r2SCAN+rVV10 run on GaBr3 adsorbed on silanol-terminated α-cristobalite SiO2(101), 4.9 single (non-geminal) silanols per nm², 0.61 intact molecules per nm² finished: d_min(Ga_ads-O_surf) = 2.01 angstrom, d_min(H···Br) for O-H···Br hydrogen bonds donated by the surface = 2.44 angstrom, maximum change in Br–Ga bond length upon adsorption = 0.060 angstrom
r2SCAN+rVV10 run on GaF3 on hydroxylated α-Al2O3(0001) with 15.3 bridging OH per nm², 0.73 intact molecules per nm² finished: d_min(Ga_ads-O_surf) = 1.89 angstrom, d_min(H···F) for O-H···F hydrogen bonds donated by the surface = 1.82 angstrom, maximum change in Ga–F bond length upon adsorption = 0.062 angstrom